| Crystal | System | Method | Remark | Mean tilt angle θ of the tails relative to the surface normal [°] |
|---|---|---|---|---|
| clean (001) surface of tetragonal, β-Mo2N-structured W2N | ordered monolayer of the amine C12H27N (R-NH2 → RNH2*, R = dodecyl), 3.64 molecules per square nanometre, with 2 in the computational cell | rev-vdW-DF2 | this kind of calculation missed its lab check; such tilts were far too large | 50 |
| Si(111), with one OH on each top Si atom | ordered monolayer of the aminosilane C16H37NSi (O-H* + R-SiMe2(NMe2) → O-SiMe2R* + HNMe2, R = dodecyl), 3.13 molecules per square nanometre, with 2 in the computational cell | rev-vdW-DF2 | this kind of calculation missed its lab check; such tilts were far too large; includes a rearrangement of the surface | 52 |
| bare WC(0001), ending in W | ordered monolayer of the carboxylic acid C19H38O2 (R-COOH → RCOO* + ½ H2, R = octadecyl), 3.9 molecules per square nanometre, with 2 in the computational cell | rev-vdW-DF2 | this kind of calculation missed its lab check; such tilts were far too large; a carboxylate has bent over, and binds through its carbon too | 44.5 |
| Ge(111), with one H on each top Ge atom | ordered monolayer of the alkyne C6H10 (Ge-H* + R-C≡CH → Ge-CH=CHR*, R = butyl), 4.81 molecules per nm², 2 per cell | rev-vdW-DF2 | this kind of calculation missed its lab check; such tilts were far too large | 41 |
| unfunctionalized GaN(10-10) | ordered monolayer of the amine C10H6F17N (R-NH2 → RNH2*, R = 1H,1H,2H,2H-perfluorodecyl), 2.43 molecules per square nanometre, with 2 in the computational cell | rev-vdW-DF2 | this kind of calculation missed its lab check; such tilts were far too large; protons moved, so the layer isn't quite the equation's product | 54 |
| pristine Ir(111) | ordered monolayer of the phosphonic acid C6H7O3P (R-PO(OH)2 → RPO3* + H2, R = phenyl), 5.24 molecules per square nanometre, with 2 in the computational cell | rev-vdW-DF2 | this kind of calculation missed its lab check; such tilts were far too large | 1 |
| pristine Pt(111) | ordered monolayer of the amine C4H11N (R-NH2 → RNH2*, R = butyl), 4.28 molecules per square nanometre, with 2 in the computational cell | rev-vdW-DF2 | this kind of calculation missed its lab check; such tilts were far too large | 37.5 |
| unfunctionalized AlN(10-10) | ordered monolayer of the thiol C11H24OS (R-SH → RS* + H*, R = 11-hydroxyundecyl, H* on a surface anion), 4.32 molecules per square nanometre, with 2 in the computational cell | rev-vdW-DF2 | this kind of calculation missed its lab check; such tilts were far too large | 40 |
| uncoated θ-TaN(0001) whose outermost layer is Ta | ordered monolayer of the phosphonic acid C18H39O3P (R-PO(OH)2 → RPO3H* + ½ H2, R = octadecyl), 3.84 molecules per square nanometre, with 2 in the computational cell | rev-vdW-DF2 | this kind of calculation missed its lab check; such tilts were far too large; a head's P has sunk onto the metal, so it's no plain phosphonate; a packing that reacted further is lower, so the layer may not last; a proton has passed between the heads, so the equation gives their average form | 47 |
| pristine (0001) surface of hexagonal La2O3 | ordered monolayer of the thiol C18H38S (R-SH → RS* + H*, R = octadecyl, H* on a surface anion), 2.99 molecules per square nanometre, with 2 in the computational cell | rev-vdW-DF2 | this kind of calculation missed its lab check; such tilts were far too large; includes a rearrangement of the surface | 59 |
| bare RuAl(110) | ordered monolayer of the thiol C11H22S (R-SH → RS* + ½ H2, R = undec-10-enyl), 3.19 molecules per nm², 2 per cell | rev-vdW-DF2 | this kind of calculation missed its lab check; r2SCAN+rVV10's magnetism here may be an artefact; such tilts were far too large | 54.5 |
| bare rutile GeO2(110) | ordered monolayer of the amine C4H11N (R-NH2 → RNH2*, R = butyl), 3.74 molecules per nm², 2 per cell | rev-vdW-DF2 | this kind of calculation missed its lab check; sensitive to the slab's thickness; such tilts were far too large | 50 |